DFT results

Pd$_6$In$_2$B (space group P6$_3$mc) | PBEsol | magnetic moment: 0.00 μB per atom
Th$_2$(CN$_2$)N$_2$ (space group P-3m1) | HSE06 | magnetic moment: 0.00 μB per atom